Calculated properties

r2SCAN run on low-density amorphous structure of InGaZnO4 at 4.75 grams per cubic centimetre, Zn atom (bonded to 4 O at 1.92 to 2.15 Å), quenched sample no. 7, free of defects (remark: such values missed their lab check; a learned potential made the glass) finished: ⁶⁷Zn quadrupolar coupling constant C_Q = 26.9 MHz, quadrupolar asymmetry parameter η_Q = 0.85